DFT results

Task: estimate the rVV10 result for a sheet of W2Mo3S2Se8 [Cm] (1 layer).
Answer: electron effective mass 0.53 m_e

Task: estimate the rVV10 result for CoTeBr [C2/m] (remark: doubtful).
Answer: electron effective mass 0.52 m_e

Task: estimate the DFT-LDA result for monoclinic scandium oxyiodide [C2/m, #12] (remark: doubtful).
Answer: electron effective mass 1.53 m_e

Task: estimate the rVV10 result for monoclinic Mo3S2Se4 [Cm, #8] (remark: doubtful).
Answer: electron effective mass 0.68 m_e

Q: What does optB86b-vdW give for rhombohedral Bi2S2Te [R-3m, #166]?
A: The electron effective mass is 0.16 m_e.

Q: What does SG4 give for orthorhombic CsTe [Pbam, #55]?
A: The electron effective mass is 0.94 m_e.

Q: What does r²SCAN give for orthorhombic strontium orthosilicate [Fddd, #70]?
A: The electron effective mass is 0.43 m_e.

Task: estimate the r²SCAN result for Rb2Cu2Mn2TeS3 [C2] (remark: not the ground state; doubtful).
Answer: electron effective mass 1.25 m_e

Task: estimate the r²SCAN+D3(BJ) result for a 2D slab of monoclinic TaNaBr6 [C2/m, #12] (thickness 1 layer) (remark: doubtful).
Answer: electron effective mass 1.80 m_e

Task: estimate the HSE result for tetragonal SnCdNaKS4 [I-4, #82].
Answer: electron effective mass 0.31 m_e

Q: What does r²SCAN+SOC give for monoclinic Sc3LuC3 [Cc, #9]?
A: The electron effective mass is 0.22 m_e.

Q: What does GGA-PBEsol give for tetragonal zinc silicate [I-42m, #121]?
A: The electron effective mass is 0.35 m_e.

Task: estimate the rev-vdW-DF2 result for monoclinic magnesium tungstate [C2/c, #15].
Answer: electron effective mass 2.38 m_e

Task: estimate the HSE result for trigonal Ga2ScF9 [P-3m1, #164].
Answer: electron effective mass 0.57 m_e

Task: estimate the r²SCAN-L result for monoclinic Sn2Si5 [C2/m, #12].
Answer: electron effective mass 0.33 m_e

Task: estimate the r²SCAN result for tetragonal Al2BP2As [I-4m2, #119].
Answer: electron effective mass 0.34 m_e